crystal, system, functional, result
silylation channel of the gas-phase Al(CH3)2Cl + SiH4 reaction leading to Al(SiH3)(CH3)2 + HCl, -, ωB97X-D3(BJ), "length of the newly formed Al–Si bond in the first product 2.45 angstrom; Mayer bond order (MBO) of the newly formed Al–Si bond in the first product 0.90; q_Al (Hirshfeld, product 1) 0.51 e; newly formed H–Cl bond distance in product 2 1.28 angstrom; BO_Mayer(H–Cl) of the new bond in product 2 0.99"
gaseous Al(SiCl3)Cl2⁻, "doublet, anion of: dichloro(trichlorosilyl)aluminium", ωB97X-D3(BJ), r(Al-Si) 2.465 angstrom; center–ligand internuclear distance R(Al–Cl) 2.178 angstrom; Cl–Al–Cl valence angle 110 deg; bond angle ∠(Cl–Al–Si) 105 deg